According to LDA, the (11-20) surface of Al2PSb (R3m) (4.1 Å film) (remark: doubtful: it includes the strain energy of another functional's geometry) has a surface energy of 0.6 J/m².
According to HISS, the HfNb3C2N2(010) surface (Cm) (7.7 Å film) (remark: doubtful: it includes the strain energy of another functional's geometry) has a surface energy of 3.2 J/m².
According to MACE-MPA-0 (machine-learned potential), the (11-20) surface of CsNaCd2Sb2 (P-3m1) (9.7 Å film) has a surface energy of 0.3 J/m².
At the HSE06 level, the Ta5Rh4Pd(101) surface (P4/mmm) (11.2 Å film) (remark: doubtful: it includes the strain energy of another functional's geometry) shows a surface energy of 2.7 J/m².